{"compound": "MnRhNiAl", "space_group": "Pmmm, no. 47", "method": "rMS-RPBEl", "net spin moment [μ_B/atom]": 1.14}
{"compound": "MoVS2Se2", "space_group": "P-6m2, no. 187", "method": "LDA", "net spin moment [μ_B/atom]": 0.06}